[r²SCAN] YMg3Cu2 (space group P63/mmc): volume = 19.4 Å³ per atom
[r2SCAN+rVV10] CsRbNa2Br4 (space group P2/m, monoclinic): volume = 33.7 Å³ per atom
[r²SCAN] Ba5Pd6 (space group Cmmm, orthorhombic): volume = 29.3 Å³ per atom
[r²SCAN] Zr2RhPt3Si4 (space group P-4m2): volume = 15.9 Å³ per atom
[r²SCAN] Rh5Pt6In (space group Cmmm, orthorhombic): volume = 15.0 Å³ per atom
[r²SCAN] Y3Fe2CoNi6 (space group R-3m, rhombohedral): volume = 14.6 Å³ per atom
[r²SCAN] Mo3RhN (space group Pm-3m, cubic): volume = 13.4 Å³ per atom
[r2SCAN+rVV10] Cs3LaPu2Se6 (space group C2/m, monoclinic): volume = 34.4 Å³ per atom
[r²SCAN] CeNi5B2 (space group Immm, orthorhombic): volume = 11.2 Å³ per atom
[r²SCAN] AgCu7F12 (space group Im-3, cubic): volume = 11.6 Å³ per atom
[r²SCAN] CaIrIn4 (space group Pmma, orthorhombic): volume = 23.2 Å³ per atom
[r²SCAN] Gd2TiO5 (space group Pnma): volume = 13.4 Å³ per atom